clean Cu(111) surface, surface Cu atom (bonded to 9 Cu, and to Al of the adsorbate; 0.1 Å below the adsorbate-free surface's top heavy atom) beside intact adsorbed AlCl3, surface coverage 1.14 nm⁻² by r2SCAN+rVV10 -> length of the shortest copper–copper bond 2.46 Å, largest bond length d(Cu–Cu) 2.53 Å, Cu–Al bond length to the adsorbate 2.46 Å